Calculated properties

diamond cubic Si in Fd-3m, S on Si's site next to interstitial N, net spin 0 μB at charge +1 and 1 μB at charge 0
functional: HISS
remark: depends on the cell's size; such barriers missed their lab check, and real ones can be far lower
Marcus barrier for electron capture in charge state +1: 0.00 eV